Simulation summary

Formula & Symmetry & System & Theory & Remark & Result \\
\hline
the reaction CH3CH(CH3)CH3* → CH3CH(CH2)CH3* + H* on Al-terminated Al3Ta(110) & - & - & harmonic transition-state theory on optB88-vdW//rev-vdW-DF2 & the same calculation in rev-vdW-DF2 missed its lab check on barriers & log10(kf/s⁻¹) at 200 °C -4.4; log10(kf/s⁻¹) at 300 °C -1.5; log10(kf/s⁻¹) at 400 °C 0.5; log10 of the reverse reaction rate per site in s⁻¹ at unit coverages and 300 °C 3.1; log10 γ at 300 °C, γ = reaction probability per gas-surface collision -13.2 \\
gaseous GeI2⁻ & - & doublet, anion of: diiodogermylene & ωB97X-D3(BJ) & - & Ge–I interatomic distance (central atom to ligand) 2.651 angstrom; I–Ge–I angle 99 ° \\
melt-quenched amorphous InGaZnO₄ (quench rate 270 K/ps) & - & In atom (with a share of the trapped electrons; neighbours O at 2.02, 2.09 and 2.29 Å; nearest metal Zn at 2.68 Å; 1.43 Å from the defect) at an O vacancy (charge 0; the missing O was bonded to 1 In and 3 Zn; nearest metals In at 1.4 Å, Zn at 1.7 Å, Zn at 2.1 Å, Zn at 2.4 Å and Ga at 3.7 Å) & r2SCAN ΔSCF & not checked against measurements; a learned potential made the glass & ΔEB(In 3d) with respect to the pristine-film In average 0.35 eV \\
Zr₂Al₂O₇ with an amorphous structure & - & reaction Al-O + HF → Al-F + H-O of one molecule with one Al-O bond, at a representative 1.85 Å Al–O bond, with the attacked Al coordinated by 6 O, and the leaving O by 2 Al and 1 Zr at 111° and 114° to that bond & PBE0-D3(BJ) on r2SCAN+rVV10 geometries & the same calculation in r2SCAN+rVV10 missed its lab check on reaction energies; a learned potential made the glass; other bonds change too; the search is unsure in glasses with a metal; the molecule falls apart with no barrier; the attacked bond doesn't fully break & product-state energy with the free molecule plus empty glass as the zero of energy (negative = more stable) -0.35 eV \\
MoSi₂ & - & [11̄1]-oriented step edge on the (110) face, C11b structure, unreconstructed, one layer high, from the vicinal (2 1 -1) surface with terraces 5.9 Å wide, lowest-energy edge termination in PBEsol at midway chemical potentials, whose least coordinated atom is Si with 5 neighbours, stoichiometric & RPBE on rescaled PBEsol geometries & such dipoles came out smaller than the few measured ones & electric dipole moment of one repeat length of step (positive for work function change ΔΦ < 0) -0.254 D \\
tetragonal Ca₅Cu₂Cd & I4/mcm & after r2SCAN structural relaxation & r2SCAN+SOC & - & ballistic conductance per unit area across the (001) plane 0.304 ×10¹⁵ S/m²; ballistic conductance per unit area across the (100) plane 0.369 ×10¹⁵ S/m²; ballistic conductance per unit area across the (110) plane 0.368 ×10¹⁵ S/m²; ballistic conductance per unit area across the (101) plane 0.355 ×10¹⁵ S/m²; ballistic conductance per unit area across the (111) plane 0.365 ×10¹⁵ S/m² \\
(CH3)2AlCl adsorbed on unterminated Al(111) & - & associative (non-dissociative) adsorption at 0.91 nm⁻² & r2SCAN+rVV10 & some Bader basins are ill defined & net Bader charge of the adsorbate -0.38 e \\
diamond-cubic Ge & - & H–H complex (Hᵢ–Hᵢ), expt. lattice, q = 0, sym. Cs & GGA-PBEsol & the cell may be too small & bond length r(H–H) in the defect center (64-site supercell, one k point) 0.787 angstrom \\
reaction Ru(C6H6)(chd)* + O* → Ru(cyclo[CCHCHCHCHCH])(chd)* + OH* on Ru(10-15) & - & chd: 1,3-cyclohexadiene & RPBE//rev-vdW-DF2 & this method puts whole depositions too far uphill & reaction energy at infinite separation of the adsorbed species -1.57 eV \\
freestanding (010)-oriented HfO₂ thin film 6 cation layers thick, cut from the ferroelectric orthorhombic Pca2_1 phase & - & polar along c, each face carrying 2 H₂O per 26 Å² surface cell & one-shot HSE06 on r2SCAN+rVV10 orbitals and geometries & not checked against measurements; sensitive to the arrangement of H; the k-mesh can miss a band edge & E_vac − E_VBM averaged over both surfaces 8.11 eV; electron affinity averaged over both surfaces 1.73 eV; computed bandgap energy (counting any surface states) 6.38 eV \\
isolated system of one neutral neon atom and one neutral osmium atom & - & lowest-energy electronic solution found, vs. two non-interacting atoms & scalar-relativistic LDA & not checked against measurements; lacks spin-orbit coupling, which matters here & interaction potential at an internuclear distance of 0.9 Å 125.2 eV; interaction potential at an internuclear distance of 1 Å 78.49 eV; interaction potential at an internuclear distance of 1.1 Å 49.05 eV; interaction potential at an internuclear distance of 1.2 Å 30.52 eV; interaction potential at an internuclear distance of 1.3 Å 19.03 eV; interaction potential at an internuclear distance of 1.4 Å 12.06 eV \\
InBr⁺ formation from gas-phase InHBr (e⁻ + InHBr → InBr⁺ + H + 2e⁻) & - & - & PBE0-D3(BJ)//ωB97X-D3(BJ) & not checked against measurements & thermodynamic energy threshold E_thr at 0 K 9.95 eV \\
gas-phase dissociative ionization e⁻ + SeMe(SH) → SeMe + SH⁺ + 2 e⁻ & - & - & PBE0-D3(BJ)//ωB97X-D3(BJ) & not checked against measurements & thermodynamic energy threshold E_thr at 0 K 12.79 eV \\
aqueous cleavage of the Si-Si bond of SiH3-SiH3 (a cluster model of silicon) by water (helped by ethylenediamine) & - & microsolvated by 3 extra waters, 1 mol/L etchant, associative route & r2SCAN-D4/SMD//B3LYP-D4 & this method missed its lab check; the change with temperature is unreliable & log10 of the Eyring rate constant per bond (s⁻¹) at 80 °C and 1 M etchant 1.4 \\
tetragonal Mo₂N & I4₁/amd & freestanding (001) thin film (t = 0.79 nm), 12-layer slab & PBEsol on rescaled r2SCAN geometries & - & DOS at EF 0.448 states/(eV atom) \\
a-HfO₂ on a-InGa₃Zn₂O₈ & - & C on O's site with added H (charge +4; spin moment 1 μB; 1.0 Å into the amorphous InGa3Zn2O8 from the interface; nearest its centre are O at 1.2 Å, O at 1.9 Å and C at 2.0 Å) in a stack & PBEsol on HSE06 geometries & atoms' shifts narrowly missed their lab check; one small model of the interface; includes a wider rearrangement of the stack; atoms move off their sites; a lower structure may be missing & initial-state O 1s XPS shift produced by the defect at a single atomic site 3.1 Å from its center 0.48 eV; initial-state O 1s XPS shift produced by the defect at a single atomic site 3.3 Å from its center 0.34 eV; initial-state O 1s XPS shift produced by the defect at a single atomic site 3.4 Å from its center 0.33 eV; initial-state Zn 2p XPS shift produced by the defect at a single atomic site 3.5 Å from its center 0.73 eV; initial-state O 1s XPS shift produced by the defect at a single atomic site 3.7 Å from its center 0.31 eV; initial-state O 1s XPS shift produced by the defect at a single atomic site 4.0 Å from its center 0.33 eV \\